Within LAK, Cd2Ti4SiC (space group P2/m) (1 + 1 superlattice) is found to have a density of electronic states g(E) within roughly 0.4 eV on either side of the Fermi level of 0.551 states/eV per atom.
Ba2MgCu3Sb2P2 (space group Pmm2) (superlattice with a 1 + 1 repeat) was studied in TASK, where its density of electronic states g(E) within roughly 0.4 eV on either side of the Fermi level equals 0.142 states/eV per atom.
Within LAK, PbZr3 (space group I4/mmm) is found to have a density of electronic states g(E) within roughly 0.4 eV on either side of the Fermi level of 0.926 states/eV per atom.
Within HSE06, ordered GeAs0.5P0.5 (space group Aem2) (superlattice with a 4 + 4 repeat) is found to have a density of electronic states g(E) within roughly 0.4 eV on either side of the Fermi level of 0.208 states/eV per atom.
ordered MgCd2Al0.5Ga0.5 (space group Amm2) (superlattice with a 1 + 1 repeat) was studied in PBEsol (remark: doubtful: the cells may differ in a second way, such as a distortion that only some of them made, so their differences needn't come from the stated change), where its density of electronic states g(E) within roughly 0.4 eV on either side of the Fermi level equals 0.316 states/eV per atom.
ordered Sc2Sn0.5Ge0.5S (space group P2/m) (superlattice with a 1 + 1 repeat) was studied in PBEsol, where its density of electronic states g(E) within roughly 0.4 eV on either side of the Fermi level equals 0.603 states/eV per atom.
Ti2Rh (space group C2/m) was studied in LDA, where its density of electronic states g(E) within roughly 0.4 eV on either side of the Fermi level equals 1.066 states/eV per atom.
Within r2SCAN, SrMgCoGa2 (space group P4/mmm) is found to have a density of electronic states g(E) within roughly 0.4 eV on either side of the Fermi level of 0.309 states/eV per atom and a spin polarisation near the Fermi level of 40.43 %.
Within GAM, ZrTiIr (space group Imma) is found to have a density of electronic states g(E) within roughly 0.4 eV on either side of the Fermi level of 0.818 states/eV per atom.
Within OFR2, TiS (space group P63/mmc) is found to have a density of electronic states g(E) within roughly 0.4 eV on either side of the Fermi level of 0.632 states/eV per atom.
Mn4Al2InGa (space group P4/mmm) (1 + 1 superlattice) was studied in PBEsol, where its density of electronic states g(E) within roughly 0.4 eV on either side of the Fermi level equals 0.559 states/eV per atom, its spin polarisation near the Fermi level equals -35.10 %, its maximum atom-resolved spin moment equals 2.412 μ_B, its magnetocrystalline anisotropy K per atom (K > 0 for an easy axis) equals 0.142 meV/atom, its magneto-crystalline anisotropy energy (MAE) per volume (positive values favour an easy axis) equals 1.677 MJ/m³ and its atomic orbital magnetic moment (most magnetic element) equals 0.023 μ_B.
Within PBEsol+SOC, LiSmTeSe (space group R3m) (superlattice with a 1 + 1 repeat) is found to have a density of electronic states g(E) within roughly 0.4 eV on either side of the Fermi level of 1.852 states/eV per atom, a maximum atom-resolved spin moment of 5.215 μ_B and a highest atom-resolved orbital moment mL in absolute value of 2.026 μ_B.
Within PBEsol, Pd2Pt2NiCu3 (space group P4/mmm) (superlattice with a 2 + 2 repeat) is found to have a density of electronic states g(E) within roughly 0.4 eV on either side of the Fermi level of 0.997 states/eV per atom, a spin polarisation near the Fermi level of -20.34 %, a maximum atom-resolved spin moment of 0.804 μ_B, a magnetocrystalline anisotropy K per atom (K > 0 for an easy axis) of -0.076 meV/atom, a magneto-crystalline anisotropy energy (MAE) per volume (positive values favour an easy axis) of -0.929 MJ/m³ and an atomic orbital magnetic moment (most magnetic element) of 0.049 μ_B.
Cr6SnGe (space group P-3m1) (2 + 2 superlattice) was studied in MGGAC, where its density of electronic states g(E) within roughly 0.4 eV on either side of the Fermi level equals 0.874 states/eV per atom.
TaCuNiPd (space group Pmm2) (2 + 2 superlattice) was studied in r2SCAN, where its density of electronic states g(E) within roughly 0.4 eV on either side of the Fermi level equals 0.550 states/eV per atom.
Within PBEsol, CrFeIrPt (space group Pmm2) (1 + 1 superlattice) (remark: not the ground state; doubtful) is found to have a density of electronic states g(E) within roughly 0.4 eV on either side of the Fermi level of 1.008 states/eV per atom, a spin polarisation near the Fermi level of 9.35 % and a maximum atom-resolved spin moment of 2.064 μ_B.